First-principles data

The (0001) surface plane of rhombohedral Bi₂S₃ (R3̄m) (outermost layer S, subsurface Bi, from the bulk band edges) was studied in HSE06, where its ionization energy equals 6.54 eV. The (100) surface plane of orthorhombic BaZnGeSe₄ (Ama2) (outermost layer half a plane of Ba, subsurface Se) was studied in r2SCAN+rVV10, where its outer atoms move out from slab middle (Ba) equals -0.53 Å. V_{S} in tetragonal BaPt₂S₃ (P4₁2₁2) (site 8b at 0.17 0.26 0.75) was studied in r2SCAN with HSE06 band edges (remark: further charges may be stable), where its emission width at 300 K (electron capture at charge +1) equals 0.29 eV. The (110) surface plane of monoclinic C₁₂H₁₂Cl₄Cu₂N₆ (C2/c) (outermost layer H, subsurface H (out of CH₂), N, H, CH (out of CH₂), C and 2 C) was studied in r2SCAN+rVV10, where its moment within spheres of topmost atoms (Cu) equals 0.57 μB. Within r²SCAN, the (102) surface of BaLa2CoS5 (I4/mcm) (ending in La over S, from the bulk band edges) is found to have an electron affinity of 3.65 eV. Within r2SCAN+rVV10, tetragonal NiCoSe₂ (P4̄m2) is found to have a calculated layer band gap of 0.00 eV. Within r2SCAN+rVV10, the (001) surface plane of monoclinic Ba₂Mg₂P₃ (C2/m) (outermost layer P, subsurface Mg and Ba, from the bulk band edges) is found to have an ionization energy of 4.53 eV. Mg_{Ga} in tetragonal SrGaAlS₄ (P4/nbm) (in the growth that favours it most) was studied in r2SCAN with HSE06 band edges (remark: further charges may be stable), where its formation energy with Fermi level in mid gap equals 0.26 eV. HgUO2(TeO3)2 (C2/m) was studied in r2SCAN+rVV10, where its energy above hull equals 29 meV/atom, its cohesive energy equals 4.61 eV/atom, its density equals 7.24 g/cm³ and its formation energy with spin-orbit coupling equals -1.735 eV/atom. Cl_{Se} in monoclinic Ba₂P₂Se₆ (P2₁/c) (site 4e at 0.15 0.2 0.96) was studied in r2SCAN+rVV10 with HSE06 band edges, where its unpaired electrons (charge +1) equals 0.00, its unpaired electrons (charge 0) equals 1 and its unpaired electrons (charge -1) equals 0.00. The (01-11) surface of Ba3Y2WO9 (P-3m1) (ending in Y2WO6 over O, from the bulk band edges) was studied in r²SCAN, where its ionization energy equals 4.92 eV. Within HSE06, the (310) surface plane of monoclinic Sr₂Cu(PO₄)₂ (C2/m) (outermost layer 2 O, subsurface O, from the bulk band edges) is found to have an ionization energy of 8.09 eV. Within r²SCAN, a dilute Se dopant in hexagonal ScMnGe (P6̄2m) (remark: it replaces Ge; with a chemical potential of -1.44 eV for the replaced atom) is found to have a heat of solution from its element of -1.99 eV. Within DD-RSH-CAM, N_{O} in rhombohedral LaOF is found to have a transition level above valence band (+3/+2) of 2.46 eV, a transition level below conduction band (+3/+2) of 5.07 eV, a transition level above valence band (0/-1) of 3.49 eV and a transition level below conduction band (0/-1) of 4.04 eV. Within r²SCAN, V_{S}⁰ in cubic TiS₂ (S-rich) is found to have a formation energy of 1.26 eV. Te vacancy in Sr3TeS2 (Immm) was studied in r2SCAN+rVV10 with HSE06 band edges (remark: further charges may be stable), where its transition level above valence band (+2/+1) equals 0.99 eV, its transition level below conduction band (+2/+1) equals 1.66 eV, its transition level above valence band (+1/0) equals 2.17 eV and its transition level below conduction band (+1/0) equals 0.47 eV.